{"formula": "Hf2ZrO", "sg": "Pnna", "xc": "MS1", "density of states within about 0.4 eV of the Fermi energy [states/eV per atom]": 0.460}
{"formula": "MoNi5", "sg": "F-43m", "case": "Nb on the Mo site (NbMo), 1 in 4", "xc": "r2SCAN", "density of states within about 0.4 eV of the Fermi energy [states/eV per atom]": 0.883}
{"formula": "La3BiSe2", "sg": "P-3m1", "case": "S on the Se site (SSe), 1 in 8", "xc": "PBEsol", "density of states within about 0.4 eV of the Fermi energy [states/eV per atom]": 0.499}
{"formula": "Mg14GaSn", "sg": "P-6m2", "xc": "vdW-DF3-opt2", "density of states within about 0.4 eV of the Fermi energy [states/eV per atom]": 0.419}
{"formula": "Sc2RuZn4", "sg": "P4/nmm", "case": "Cd on the Zn site (CdZn), 1 in 16", "xc": "r2SCAN", "density of states within about 0.4 eV of the Fermi energy [states/eV per atom]": 0.251}
{"formula": "body-centered cubic vanadium", "xc": "WC", "density of states within about 0.4 eV of the Fermi energy [states/eV per atom]": 1.665}
{"formula": "Co2NiB", "sg": "C2", "case": "Pd substituting for Ni, 1 in 8", "xc": "PBEsol", "density of states within about 0.4 eV of the Fermi energy [states/eV per atom]": 1.019, "spin polarization around the Fermi energy [%]": -49.81, "net magnetic moment of the simulation cell (spin only) [μB]": 20.4, "highest spin magnetic moment among all atomic sites [μB]": 1.526}
{"formula": "Sr2CoWO6 (strontium cobalt tungstate)", "sg": "P21/c", "case": "neutral W-on-Co antisite (WCo), 40-atom cell", "xc": "r2SCAN", "remark": "doubtful: the cell isn't fully relaxed", "density of states within about 0.4 eV of the Fermi energy [states/eV per atom]": 0.155, "spin polarization around the Fermi energy [%]": -13.37, "net magnetic moment of the simulation cell (spin only) [μB]": 10.7, "highest spin magnetic moment among all atomic sites [μB]": 2.565}
{"formula": "Zr6CO", "sg": "R32", "case": "neutral C interstitial, 32-atom cell", "xc": "r2SCAN+D3(BJ)", "density of states within about 0.4 eV of the Fermi energy [states/eV per atom]": 0.753}
{"formula": "LaAu10Ag2", "sg": "P-1", "case": "Ni substituting for Au (site 5 of 6), 1 in 20", "xc": "HISS", "density of states within about 0.4 eV of the Fermi energy [states/eV per atom]": 0.251}
{"formula": "Hf2Zr2C3", "sg": "P-1", "case": "neutral C vacancy (next to 4 Hf and 2 Zr), 28-atom cell", "xc": "PBEsol", "density of states within about 0.4 eV of the Fermi energy [states/eV per atom]": 0.373}
{"formula": "Ti3Ta4SiC4", "sg": "P3m1", "case": "Mo on the Ta site (MoTa) (site 1 of 4), 1 in 16", "xc": "PBEsol", "density of states within about 0.4 eV of the Fermi energy [states/eV per atom]": 0.472}
{"formula": "BaHf3N4", "sg": "P63/mmc", "xc": "optPBE-vdW", "density of states within about 0.4 eV of the Fermi energy [states/eV per atom]": 0.271}
{"formula": "BaCu3O4", "sg": "Cmmm", "case": "Si on the Cu site (SiCu) (site 1 of 2), 1 in 12", "xc": "PBEsol", "remark": "doubtful: the moment doesn't fit the electron count, so bands are partly filled on this k-mesh", "density of states within about 0.4 eV of the Fermi energy [states/eV per atom]": 0.334, "spin polarization around the Fermi energy [%]": -15.35, "net magnetic moment of the simulation cell (spin only) [μB]": 2.357, "highest spin magnetic moment among all atomic sites [μB]": 0.296}
{"formula": "Mg3Ir2RhIn3", "sg": "P-62m", "case": "neutral B interstitial (B_i), 27-atom cell", "xc": "r2SCAN", "density of states within about 0.4 eV of the Fermi energy [states/eV per atom]": 0.375}
{"formula": "Pt7Cu", "sg": "Fm-3m", "case": "Hf on the Pt site (HfPt) (next to 12 Pt), 1 in 28", "xc": "TASK", "density of states within about 0.4 eV of the Fermi energy [states/eV per atom]": 0.966}